formula, space group, theory, result, experiment
CsLiSeCl6, P312, r²SCAN+rVV10 shifted to the HSE06 gap, index of refraction at 589 nm for light polarized perpendicular to the c-axis 2.08; refractive index for 589 nm light polarised parallel to the c-axis 2.06, -
P, Amm2, r²SCAN+rVV10 shifted to the HSE06 gap, "n (E ∥ a, λ = 589 nm) 3.89; refractive index n_b at 589 nm 3.50; refractive index for 589 nm light polarised parallel to the c-axis 3.34", "P (phase not stated): refractive index = 2.72 (at 589 nm, in the basal plane, uniaxial form), refractive index = 3.15 (at 589 nm, along c, uniaxial form)"